DFT results

With RPBE ΔSCF on r2SCAN+rVV10 geometries, we obtain for a surface Ru atom (bonded to 6 Al and 4 Ru, and to Cl of the adsorbate; 0.1 Å above the adsorbate-free surface's top heavy atom) beside intact adsorbed SiH3Cl on bare RuAl(110) surface (adsorption density 1.00 nm⁻²) (remark: its lab check passed, but had no case like this; at best metastable, as a reacted form is lower) a Ru 3d5/2 CLS relative to the substrate component of 0.04 eV.